First-principles data

Q: What does HSE give for a (110) slab of Nb<sub>2</sub>MnPd intermetallic (P4/mmm) (d<sub>slab</sub> = 8.1 Å)?
A: The calculated band gap E<sub>g</sub> is 0.0 eV.

Q: What does HSE give for NaZnAsO<sub>4</sub> (I-4)?
A: The calculated direct gap E<sub>g</sub>,dir is 5.128 eV.